First-principles data

Task: estimate the HSE06@PBE result for wurtzite gallium nitride ((0001)-plane biaxial strain: -1.5%).
Answer: calculated minimum vertical band gap 3.302 eV
In experiments on unstrained GaN (2H, P63mc), the band gap is 3.39 eV (direct).

Q: What does HSE06 give for rhombohedral aluminum carbide (+2.4% uniaxial strain parallel to [0001])?
A: The calculated minimum vertical band gap is 2.933 eV.

Task: estimate the PBEsol result for MgHgS2 [P-4m2] ((001)-plane biaxial strain: +2%).
Answer: calculated minimum vertical band gap 1.044 eV

Q: What does GW (G₀W₀@PBE) give for GaAlBAs3 [P3m1]?
A: The calculated minimum vertical band gap is 0.874 eV.

Task: estimate the PBE result for zincite (zinc oxide) (P = 6 GPa).
Answer: calculated minimum vertical band gap 0.781 eV
In the lab, ZnO (wurtzite, P63mc) at ambient pressure shows a band gap of 3.35 eV (300 K, direct).

Q: What does PBEsol give for HfSnS4 [I-4]?
A: The calculated minimum vertical band gap is 1.643 eV.

Q: What does AM05 give for TiPdSi [F-43m]?
A: The calculated minimum vertical band gap is 1.557 eV.

Task: estimate the HSE06 result for AlBN2 [P3m1] (+1.2% biaxial strain in the (10-10) plane).
Answer: calculated minimum vertical band gap 6.236 eV

Q: What does GLLB-SC give for SrGaSnH [P3m1] (+1.5% uniaxial strain along [0001])?
A: The calculated minimum vertical band gap is 0.884 eV.

Q: What does GW (G₀W₀@LDA) give for rock-salt NaBr [Fm-3m] (+2% uniaxial strain along [001])?
A: The calculated minimum vertical band gap is 6.497 eV.
In experiments on unstrained NaBr (NaCl structure, Fm-3m), the band gap is 7.5 eV (approximate value).

Task: estimate the GW (G₀W₀@PBE) result for TiSiC2 [R3m] (+2% biaxial strain in the (0001) plane).
Answer: calculated minimum vertical band gap 2.010 eV

Task: estimate the HSE06 result for zinc-blende beryllium selenide.
Answer: calculated minimum vertical band gap 5.551 eV
Experimentally, it has a smallest direct gap of 5.5 eV (zincblende, direct gap at zone centre).